{"compound": "Cu2InS3", "space_group": "Cc", "system": "no spin", "method": "r2SCAN+rVV10", "enthalpy of formation [eV atom⁻¹]": -0.53}
{"compound": "alpha-B2O3", "space_group": "P3_121", "experimental value": "band gap = 9.0 eV (α, hexagonal)", "method": "HSE", "calculated band-gap energy [eV]": 8.39}
{"compound": "Rb2NiP2", "space_group": "Pmma", "method": "r²SCAN", "mass per unit volume [g cm⁻³]": 3.27, "E_compound − E_competing phases [meV/atom]": 50, "atomisation energy per atom [eV atom⁻¹]": 3.10}
{"compound": "aragonite CaCO3", "space_group": "Pnma", "method": "HSE", "calculated minimum direct band gap [eV]": 6.23}
{"compound": "Ta5Pt2Ge", "space_group": "I4/mcm", "method": "r²SCAN", "bulk modulus B [GPa]": 235}
{"compound": "NaCuC2O4", "space_group": "P-1", "method": "HSE", "calculated band-gap energy [eV]": 3.65}
{"compound": "PdAu2Bi3", "space_group": "P6_322", "method": "r²SCAN", "atomic volume [A^3/atom]": 24.6}
{"compound": "Co3PtN", "space_group": "Pm-3m", "system": "double counting: fixed, kelvin: 600", "method": "PBEsol+DMFT at 600 K with a fixed double counting, paramagnetic", "charge gap of the paramagnetic DMFT solution [eV]": 0.0, "ratio of the DMFT effective mass to the band mass": 2.3, "electronic specific heat coefficient γ per formula unit from dynamical mean-field theory [mJ/(mol K²)]": 93.4, "largest PM-state long-lived site magnetic moment along one axis calculated with DMFT [Bohr magnetons]": 0.9, "maximum instantaneous local moment along a single axis (DMFT) [Bohr magnetons]": 1.64}
{"compound": "BeSb2", "space_group": "I4_1/amd", "method": "r²SCAN", "mass per unit volume [g cm⁻³]": 5.35, "E_compound − E_competing phases [meV/atom]": -5, "atomisation energy per atom [eV atom⁻¹]": 2.97, "density of states at the Fermi level [per eV per atom]": 0.02}
{"compound": "TbCrO4", "space_group": "Cmc2_1", "system": "bands: r2scan", "method": "constrained RPA (on r2SCAN's bands without spin)", "U_cRPA (frontier d bands) [eV]": 2.8, "constrained-RPA Hund's rule coupling in the frontier d manifold [eV]": 0.35, "frontier d-band interaction-to-bandwidth ratio U/W (cRPA)": 1.84, "energy cost of moving an electron between two ions divided by the hopping broadening of its orbitals": 1.79}
{"compound": "CaPb2Br6", "space_group": "R-3m", "method": "HSE", "calculated minimum direct band gap [eV]": 3.52}
{"compound": "CsVCl6", "space_group": "F-43m", "method": "r²SCAN", "enthalpy of formation [eV atom⁻¹]": -1.50}